Computed values

Formula & System & Theory & Remark & Result \\
\hline
amorphous Si$_3$N$_4$ film surface with NH$_2$ and NH site densities of 4.3 and 4.3 nm⁻², respectively & reaction [C5H7O2]* + MoO2Br2 → Br* + [C5H7O2]MoO2Br at a full inhibitor layer of acetylacetone (enol) (bound by Hacac + NH2* → C5H7O2* + NH3; 3.4 per nm²), 10 Pa gas pressure, 1.16 nm² cell & transition-state theory on HSE06-D3(BJ)//r²SCAN+rVV10 & not checked against measurements; a higher saddle may lie on the way; its edge-sharing tetrahedra may be unusually reactive; one patch of a glass that a learned potential made; the slab has a lower form; with estimated vibrations & log10 of the first-order rate constant for reaction of the adsorbed species, in s⁻¹, at 400 °C -14.3 \\
methyl-functionalized amorphous SiO$_2$ (model of SiOCH) with 2.8 Si-CH$_3$/nm² and 1.4 OH/nm² & reaction O-H* + HfCp(OMe)3 → O-Hf(OMe)3* + CpH (HfCp(OMe)3 = (cyclopentadienyl)trimethoxohafnium), 10 Pa gas pressure, 1.45 nm² cell & transition-state theory on ωB97M-V//r²SCAN+rVV10 & r2SCAN+rVV10 missed its lab check on sticking probabilities; one patch of a glass that a learned potential made; the slab may have a lower form; with estimated vibrations & log10 of the first-order rate constant for reaction of the adsorbed species, in s⁻¹, at 250 °C 2.4 \\
Cu$_2$O(100) with 5.6×10¹⁴ cm⁻² bridging OH (copper native oxide model) & reaction [C4H9O3P]H* + MoCl5 → [C4H9O3P]MoCl4* + HCl at a full inhibitor layer of butylphosphonic acid (bound by BuPO3H2 + OH* → PC4H10O3* + H2O; 5.6 per nm²), less one molecule per cell,, 10 Pa gas pressure, 1.43 nm² cell & transition-state theory on HSE06-D3(BJ)//r²SCAN+rVV10 & not checked against measurements; from a constrained structure, not a true saddle; its electronic state is in doubt; the adsorbed precursor is ionized, so this holds only at about one per cell; the reference layer relaxed to a lower form; the true top may be higher; with estimated vibrations & log10 of the first-order rate constant for reaction of the adsorbed species, in s⁻¹, at 400 °C 0.6 \\
clean Ru(0001) & reaction Ru(tmm)(CO)3 → C7H5O3Ru* + H* (by C-H scission; Ru(tmm)(CO)3 = tricarbonyl(trimethylenemethane)ruthenium) at a full inhibitor layer of 1-hexyne (bound by BuCCH → C6H9* + ½ H2; 6.3 per nm²), 10 Pa gas pressure, 1.57 nm² cell & transition-state theory on optB88-vdW//r²SCAN+rVV10 & not checked against measurements; a structure isn't fully relaxed; from a constrained structure, not a true saddle; with estimated vibrations & log10 of the first-order rate constant for reaction of the adsorbed species, in s⁻¹, at 250 °C -62.1 \\